DFT results

r2SCAN meta-GGA run on Cs2PtH6 in Fm-3m, (111) surface, ending in Cs over 3 H finished: outward relaxation of surface Cs atoms relative to the slab center = -0.06 Å
r2SCAN meta-GGA run on kononovite (NaMg(SO4)F), (110) face, terminated by O over NaSO finished: computed Eg,surf = 5.51 eV